Computed values

At the HSE12s level, Ga$_{4}$AlP$_{2}$Bi$_{2}$Sb [No. 8] shows a mean electron mass of 0.04 m_e. According to r2SCAN+D3(BJ), K$_{2}$SiF$_{2}$Cl$_{4}$ [No. 12] has a mean electron mass of 0.63 m_e. According to r2SCAN+D3(BJ)-ATM, Ga$_{5}$P$_{2}$As$_{3}$ [No. 5] has a mean electron mass of 0.08 m_e. At the r2SCAN+rVV10 level, YGaK$_{2}$O$_{4}$ [No. 10] shows a mean electron mass of 0.35 m_e. At the DFT-PBEsol level, SrInAs [P3m1] shows a mean electron mass of 0.23 m_e. According to DFT-r2SCAN, CdBeGe$_{2}$As$_{4}$ [No. 82] has a mean electron mass of 0.21 m_e. At the PBEsol+D3(BJ) level, HgGaAlTeS2Se [P1] shows a mean electron mass of 0.17 m_e. At the DFT-HSE06 level, Na$_{2}$TeSOF$_{4}$ [No. 8] shows a mean electron mass of 0.86 m_e. At the rSCAN level, half-Heusler PbPtHf [No. 216] shows a mean electron mass of 0.71 m_e. According to BLYP, AlAsO4 [Cmmm] has a mean electron mass of 0.32 m_e. At the r2SCAN+D3(BJ) level, Bi$_{2}$Sb$_{2}$S$_{2}$Te$_{3}$Se [No. 8] (remark: doubtful) shows a mean electron mass of 0.20 m_e. At the DFT (LDA) level, kesterite ZnAg$_{2}$SiSe$_{4}$ shows a mean electron mass of 0.09 m_e.